Formula; Case; Method; Remark; Result
gas-phase formation of SiHCl₂SiHCl₂ and HCl from SiHCl₃ and SiH₂Cl₂ by silylation; -; transition-state theory with Eckart tunneling on ωB97M-V//ωB97X-D3(BJ); not checked against measurements; "log10 of the rate constant in cm³ molecule⁻¹ s⁻¹ (100 °C, high-pressure limit) -51.7; log10 of the rate constant in cm³ molecule⁻¹ s⁻¹ (200 °C, high-pressure limit) -43.8; log10 of the rate constant in cm³ molecule⁻¹ s⁻¹ (300 °C, high-pressure limit) -38.6; log10 of the rate constant in cm³ molecule⁻¹ s⁻¹ (400 °C, high-pressure limit) -34.9"
gas-phase reaction MoOCl4 + cyclo[OSiH2OSiH2OSiH2] → MoO(OSiH2OSiH2OSiH2Cl)Cl3; "second reactant: a molecular model of a siloxane ring of three Si; surface modeled: silica"; transition-state theory with Eckart tunneling on ωB97M-V//ωB97X-D3(BJ); not checked against measurements; "log10 of the rate constant in cm³ molecule⁻¹ s⁻¹ (100 °C, high-pressure limit) -24.4; log10 of the rate constant in cm³ molecule⁻¹ s⁻¹ (200 °C, high-pressure limit) -22.4; log10 of the rate constant in cm³ molecule⁻¹ s⁻¹ (300 °C, high-pressure limit) -21.1; log10 of the rate constant in cm³ molecule⁻¹ s⁻¹ (400 °C, high-pressure limit) -20.1"
the gas-phase reaction HfCp2Cl2 + SiH3NHSiH3 → Hf(N(SiH3)2)Cp2Cl + HCl; "second reactant: a molecular model of an imide bridge; surface modeled: silicon nitride"; transition-state theory with Eckart tunneling on r2SCAN-D4//ωB97X-D3(BJ); not checked against measurements; "log10 of the rate constant in cm³ molecule⁻¹ s⁻¹ (100 °C, high-pressure limit) -25.7; log10 of the rate constant in cm³ molecule⁻¹ s⁻¹ (200 °C, high-pressure limit) -23.7; log10 of the rate constant in cm³ molecule⁻¹ s⁻¹ (300 °C, high-pressure limit) -22.5; log10 of the rate constant in cm³ molecule⁻¹ s⁻¹ (400 °C, high-pressure limit) -21.5"
gas-phase reaction CoCp(CO)2 + Si(OH)(NH2)3 → Co(OSi(NH2)3)(CO)2 + CpH; "second reactant: a molecular model of a silanol on nitride; surface modeled: silicon nitride"; transition-state theory with Eckart tunneling on r2SCAN-D4//ωB97X-D3(BJ); "not checked against measurements; another of the model's groups binds in the highest saddle, which may lie too low; needs a change of spin, so may be far slower"; "log10 of the rate constant in cm³ molecule⁻¹ s⁻¹ (100 °C, triplet path, high-pressure limit) -30.0; log10 of the rate constant in cm³ molecule⁻¹ s⁻¹ (200 °C, triplet path, high-pressure limit) -26.9; log10 of the rate constant in cm³ molecule⁻¹ s⁻¹ (300 °C, triplet path, high-pressure limit) -24.8; log10 of the rate constant in cm³ molecule⁻¹ s⁻¹ (400 °C, triplet path, high-pressure limit) -23.3"
gas-phase reaction H2O + cyclo[OSiH2OSiH2OSiH2OSiH2] → HOSiH2OSiH2OSiH2OSiH2OH; "second reactant: a molecular model of a siloxane ring of four Si; surface modeled: silica"; transition-state theory with Eckart tunneling on PW6B95-D3(BJ)//ωB97X-D3(BJ); not checked against measurements; "log10 of the rate constant in cm³ molecule⁻¹ s⁻¹ (100 °C, high-pressure limit) -28.7; log10 of the rate constant in cm³ molecule⁻¹ s⁻¹ (200 °C, high-pressure limit) -25.4; log10 of the rate constant in cm³ molecule⁻¹ s⁻¹ (300 °C, high-pressure limit) -23.3; log10 of the rate constant in cm³ molecule⁻¹ s⁻¹ (400 °C, high-pressure limit) -21.7"
vapor-phase conversion of RhCl(CO)₂ and AlH₃ into RhH(CO)₂ and AlH₂Cl by exchange of ligands; -; transition-state theory with Eckart tunneling on ωB97M-V//ωB97X-D3(BJ); "not checked against measurements; in ωB97M-V at 300 °C it's limited by collisions, so only an upper bound; overstated, as the saddle lies below the reactants; the pair may be trapped as a complex"; "log10 of the rate constant in cm³ molecule⁻¹ s⁻¹ (100 °C, high-pressure limit) -9.4; log10 of the rate constant in cm³ molecule⁻¹ s⁻¹ (200 °C, high-pressure limit) -9.3; log10 of the rate constant in cm³ molecule⁻¹ s⁻¹ (300 °C, high-pressure limit) -9.3; log10 of the rate constant in cm³ molecule⁻¹ s⁻¹ (400 °C, high-pressure limit) -9.2"
gas-phase oxidative addition MoCp(CO)(NO) + HCl → MoHCpCl(CO)(NO); -; transition-state theory with Eckart tunneling on CCSD(T)//ωB97X-D3(BJ) (ωB97X-V for some structures); "the same calculation in ωB97M-V missed its lab check on rates; in ωB97M-V at 300 °C it's limited by collisions, so only an upper bound; overstated, as the saddle lies below the reactants; may be far slower at low pressure; its basis overbinds saddles with such heavy atoms, so the barrier is probably too low"; "log10 of the rate constant in cm³ molecule⁻¹ s⁻¹ (100 °C, high-pressure limit) -9.4; log10 of the rate constant in cm³ molecule⁻¹ s⁻¹ (200 °C, high-pressure limit) -9.4; log10 of the rate constant in cm³ molecule⁻¹ s⁻¹ (300 °C, high-pressure limit) -9.3; log10 of the rate constant in cm³ molecule⁻¹ s⁻¹ (400 °C, high-pressure limit) -9.3"
gas-phase reaction Mo(CO)5 + Si(OH)2(OSiH3)2 → MoH(OSi(OH)(OSiH3)2)(CO)5; "second reactant: a molecular model of a geminal silanol; surface modeled: silica"; transition-state theory with Eckart tunneling on ωB97M-V//ωB97X-D3(BJ); not checked against measurements; "log10 of the rate constant in cm³ molecule⁻¹ s⁻¹ (100 °C, high-pressure limit) -24.6; log10 of the rate constant in cm³ molecule⁻¹ s⁻¹ (200 °C, high-pressure limit) -22.9; log10 of the rate constant in cm³ molecule⁻¹ s⁻¹ (300 °C, high-pressure limit) -21.7; log10 of the rate constant in cm³ molecule⁻¹ s⁻¹ (400 °C, high-pressure limit) -20.9"
formation of MoO(SiH₃)(OH)Br₂ from MoO₂Br₂ and SiH₄ via gas-phase addition; -; transition-state theory with Eckart tunneling on CCSD(T)//ωB97X-D3(BJ); "not checked against measurements; may be far slower at low pressure; its basis overbinds saddles with such heavy atoms, so the barrier is probably too low"; "log10 of the rate constant in cm³ molecule⁻¹ s⁻¹ (100 °C, high-pressure limit) -37.3; log10 of the rate constant in cm³ molecule⁻¹ s⁻¹ (200 °C, high-pressure limit) -32.4; log10 of the rate constant in cm³ molecule⁻¹ s⁻¹ (300 °C, high-pressure limit) -29.0; log10 of the rate constant in cm³ molecule⁻¹ s⁻¹ (400 °C, high-pressure limit) -26.6"
gas-phase silylation NiCp2 + SiH4 → Ni(SiH3)Cp + CpH; -; transition-state theory with Eckart tunneling on r2SCAN-D4//ωB97X-D3(BJ); not checked against measurements; "log10 of the rate constant in cm³ molecule⁻¹ s⁻¹ (100 °C, high-pressure limit) -32.0; log10 of the rate constant in cm³ molecule⁻¹ s⁻¹ (200 °C, high-pressure limit) -27.8; log10 of the rate constant in cm³ molecule⁻¹ s⁻¹ (300 °C, high-pressure limit) -25.0; log10 of the rate constant in cm³ molecule⁻¹ s⁻¹ (400 °C, high-pressure limit) -23.0"
gas-phase ligand exchange Rh(acac)(cod) + Al(CH3)3 → Rh(CH3)(cod) + Al(acac)(CH3)2; acac: acetylacetonate, cod: 1,5-cyclooctadiene; transition-state theory with Eckart tunneling on r2SCAN-D4//ωB97X-D3(BJ); "not checked against measurements; in ωB97M-V at 300 °C it's limited by collisions, so only an upper bound; one step's saddle wasn't found in DFT; overstated, as the saddle lies below the reactants"; "log10 of the rate constant in cm³ molecule⁻¹ s⁻¹ (100 °C, high-pressure limit) -9.5; log10 of the rate constant in cm³ molecule⁻¹ s⁻¹ (200 °C, high-pressure limit) -9.5; log10 of the rate constant in cm³ molecule⁻¹ s⁻¹ (300 °C, high-pressure limit) -9.8; log10 of the rate constant in cm³ molecule⁻¹ s⁻¹ (400 °C, high-pressure limit) -10.6"
gas-phase oxygen atom transfer reaction MoOCl₄ + CO → MoCl₄ + CO₂; -; transition-state theory with Eckart tunneling on PBE0-D3(BJ)//ωB97X-D3(BJ); "the same calculation in ωB97M-V missed its lab check on rates; needs a change of spin, so may be far slower; a far lower saddle may exist"; "log10 of the rate constant in cm³ molecule⁻¹ s⁻¹ (100 °C, singlet path, high-pressure limit) -32.1; log10 of the rate constant in cm³ molecule⁻¹ s⁻¹ (200 °C, singlet path, high-pressure limit) -28.2; log10 of the rate constant in cm³ molecule⁻¹ s⁻¹ (300 °C, singlet path, high-pressure limit) -25.6; log10 of the rate constant in cm³ molecule⁻¹ s⁻¹ (400 °C, singlet path, high-pressure limit) -23.8"
gas-phase formation of SiH₃SiH₂I and SiH₃I from SiH₂I₂ and Si₂H₆ by silylation; -; transition-state theory with Eckart tunneling on ωB97M-V//ωB97X-D3(BJ); not checked against measurements; "log10 of the rate constant in cm³ molecule⁻¹ s⁻¹ (100 °C, high-pressure limit) -45.4; log10 of the rate constant in cm³ molecule⁻¹ s⁻¹ (200 °C, high-pressure limit) -38.8; log10 of the rate constant in cm³ molecule⁻¹ s⁻¹ (300 °C, high-pressure limit) -34.5; log10 of the rate constant in cm³ molecule⁻¹ s⁻¹ (400 °C, high-pressure limit) -31.5"
gas-phase oxidative addition of Si₂H₆ to Rh(CH₂CHCH₂)(CO)₂ to form Rh(CH₂CHCH₂)(SiH₃)₂(CO)₂; -; transition-state theory with Eckart tunneling on PW6B95-D3(BJ)//ωB97X-D3(BJ); "the same calculation in ωB97M-V missed its lab check on rates; may be far slower at low pressure"; "log10 of the rate constant in cm³ molecule⁻¹ s⁻¹ (100 °C, high-pressure limit) -19.1; log10 of the rate constant in cm³ molecule⁻¹ s⁻¹ (200 °C, high-pressure limit) -18.2; log10 of the rate constant in cm³ molecule⁻¹ s⁻¹ (300 °C, high-pressure limit) -17.6; log10 of the rate constant in cm³ molecule⁻¹ s⁻¹ (400 °C, high-pressure limit) -17.2"
abstraction reaction SiH₂Cl₂ + O → SiHCl₂ + OH in the gas phase; -; transition-state theory with Eckart tunneling on ωB97M-V//ωB97X-D3(BJ); -; "log10 of the rate constant in cm³ molecule⁻¹ s⁻¹ (100 °C, high-pressure limit) -12.1; log10 of the rate constant in cm³ molecule⁻¹ s⁻¹ (200 °C, high-pressure limit) -11.9; log10 of the rate constant in cm³ molecule⁻¹ s⁻¹ (300 °C, high-pressure limit) -11.8; log10 of the rate constant in cm³ molecule⁻¹ s⁻¹ (400 °C, high-pressure limit) -11.7"
the gas-phase reaction NH3 + cyclo[OSiH2OSiH2OSiH2OSiH2] → NH2SiH2OSiH2OSiH2OSiH2OH; "second reactant: a molecular model of a siloxane ring of four Si; surface modeled: silica"; transition-state theory with Eckart tunneling on PW6B95-D3(BJ)//ωB97X-D3(BJ); not checked against measurements; "log10 of the rate constant in cm³ molecule⁻¹ s⁻¹ (100 °C, high-pressure limit) -31.0; log10 of the rate constant in cm³ molecule⁻¹ s⁻¹ (200 °C, high-pressure limit) -27.3; log10 of the rate constant in cm³ molecule⁻¹ s⁻¹ (300 °C, high-pressure limit) -24.9; log10 of the rate constant in cm³ molecule⁻¹ s⁻¹ (400 °C, high-pressure limit) -23.1"